Simulation summary

crystal  functional  highest long-lived on-site d-electron moment in the paramagnetic (PM) phase [Bohr magnetons]  largest instantaneous d-shell magnetic moment [Bohr magnetons]  ratio of the quasiparticle effective mass to the band mass
CsCl-type RuAl  PBEsol+DMFT  0.132  1.407  1.202